Simulation summary

At the MACE-MPA-0 (machine-learned potential) level, LiTlZrF6 in P312 (-1.5% biaxial strain in the (0001) plane) shows a strain-induced change in total energy of 1.389 meV atom⁻¹ and a mean in-plane stress (negative in compression) of -0.829 GPa.
According to r²SCAN, TiRuAl2 in F-43m (at 8 GPa) has a V/N of 13.7 Å³ per atom.